tetragonal tungsten trioxide (P4/nmm, tetragonal), -2.4% biaxial strain in the (100) plane
functional: RS-DDH
computed energy gap: 1.88 eV
expt.: unstrained WO3 (phase not stated): band gap 2.7 eV (indirect, approximate)

SrAg2Ga (R-3m, rhombohedral), +1.6% uniaxial strain along [1-100]
functional: DFT (PBEsol)
remark: without LO-TO splitting
top zone-centre optical mode: 174 cm^-1